Calculated properties

According to rev-vdW-DF2, MoReSe6Ti [No. 8] has a DOS near EF (about ±0.2 eV) of 0.272 states/eV per atom.
At the HSE06 hybrid DFT level, Y2ZrO2 [I4/mmm] (on the lattice of La2ZrO2) shows a DOS near EF (about ±0.2 eV) of 0.686 states/eV per atom.
At the r2SCAN meta-GGA level, Ag7Al [No. 69] (+1.5% shear strain between [010] and [100]) shows a DOS near EF (about ±0.2 eV) of 0.272 states/eV per atom, a strain-induced change in total energy of 0.581 meV per atom and a shearing stress of 0.747 GPa.
According to DFT (PBEsol), FePt3 [No. 139] (+1.5% biaxial strain in the (001) plane) has a DOS near EF (about ±0.2 eV) of 1.089 states/eV per atom, a mean magnitude of the group velocity on the Fermi surface of 2.714 10⁵ m/s, a spin polarization P close to the Fermi level of -3.50 %, a maximum site-projected spin moment of 3.095 μB, a local orbital moment on the most magnetic species of 0.088 μB and a strain-induced change in total energy of 5.532 meV per atom. As measured, unstrained FePt3 (phase not stated) has an ordered moment of 3.3 μB (for Fe).
At the HSE06 hybrid DFT level, La3Mg4Sc [No. 123] shows a DOS near EF (about ±0.2 eV) of 0.939 states/eV per atom.
According to r2SCAN meta-GGA, FeIr2Mo [No. 123] (+1.2% uniaxial strain along [001]) has a DOS near EF (about ±0.2 eV) of 0.630 states/eV per atom, a mean magnitude of the group velocity on the Fermi surface of 4.341 10⁵ m/s, a strain-induced change in total energy of 2.600 meV per atom and a stress along the uniaxial loading direction (positive for tension) of 5.160 GPa.
At the DFT-LDA level, Al4MnNi5 [No. 123] shows a DOS near EF (about ±0.2 eV) of 0.543 states/eV per atom, a spin polarization P close to the Fermi level of -14.19 % and a maximum site-projected spin moment of 3.194 μB.
According to r2SCAN meta-GGA, Ag2Mn [No. 12] has a DOS near EF (about ±0.2 eV) of 0.409 states/eV per atom and a maximum site-projected spin moment of 4.134 μB.
At the r2SCAN meta-GGA level, GaPd5Zr [No. 123] shows a DOS near EF (about ±0.2 eV) of 0.164 states/eV per atom.
According to DFT (PBEsol), Ir3Zn4 [R-3m] has a DOS near EF (about ±0.2 eV) of 0.673 states/eV per atom, a modulus of rigidity (Hill average) of 48.27 GPa, a modulus of elasticity (Hill average) of 133.2 GPa, a stiffness matrix element C11 of 282.0 GPa, a stiffness matrix element C12 of 163.7 GPa and a stiffness matrix element C13 of 125.4 GPa.
According to vdW-DF-C09, CrP2Ru [No. 26] has a DOS near EF (about ±0.2 eV) of 0.757 states/eV per atom.
At the rMS-RPBEl level, B3ReU [No. 194] (+2.4% uniaxial strain along [11-20]) shows a DOS near EF (about ±0.2 eV) of 0.725 states/eV per atom, a strain-induced change in total energy of 10.32 meV per atom and a stress along the uniaxial loading direction (positive for tension) of 12.01 GPa.
According to DFT-LDA, InGeP [P63mc] (-4.5% biaxial strain in the (11-20) plane, other dimensions held) has a DOS near EF (about ±0.2 eV) of 0.408 states/eV per atom.
At the rev-vdW-DF2 level, PtTe4Ti [No. 10] (at 2 GPa) shows a DOS near EF (about ±0.2 eV) of 0.645 states/eV per atom.
At the BEEF-vdW level, N2TaW [No. 44] shows a DOS near EF (about ±0.2 eV) of 0.372 states/eV per atom.
At the DFT-LDA level, Ti3Ga7 [C2/m] shows a DOS near EF (about ±0.2 eV) of 0.451 states/eV per atom.